Computed values

According to DFT (PBEsol), Mn2FePtPd2 in P4mm (remark: not the ground state) has a density of 11.37 g/cc, an average nearest-neighbor distance of 2.658 Å, a lattice parameter along the a axis of 2.794 Å, a unit-cell parameter c of 10.74 Å and an average distance from the Pd site to its 12 nearest neighbors of 2.709 Å.
At the MS-B86bl level, HfPdNiGa in F-43m shows a near-Fermi-level density of states (DOS, window half-width ≈ 0.2 eV) of 0.619 states/eV per atom and a Fermi velocity averaged over the Fermi surface of 4.119 10⁵ m/s.
At the HSE06 hybrid DFT level, Ir$_2$Ca$_3$O$_6$ in No. 167 (lattice parameters set to Ca$_3$Co$_2$O$_6$ values) shows a magnetic moment per atom of 0.0 μ_B/atom.
According to GW (G₀W₀@r2SCAN), CsK2Ag3C6 in C2/m has a calculated band-gap energy of 4.4 eV.
At the r2SCAN meta-GGA level, ordered Hg$_{0.2}$Zn$_{0.8}$Te in No. 160 (+1% [0001] uniaxial strain) shows an average transverse strain of -0.242 %.
According to r2SCAN meta-GGA, FeCuCl$_3$I in No. 1 (remark: not the ground state) has a maximum site-projected spin moment of 3.757 μB.
At the DFT (PBEsol) level, ordered Ga$_{0.875}$Al$_{0.125}$N in No. 8 (P = 2 GPa) shows a reciprocal of the direction-averaged inverse hole effective mass of 0.535 m_e.
According to MACE-MPA-0 (machine-learned potential), Pt4PdNi in Cmmm has a cell volume per atom of 15 Å³ per atom.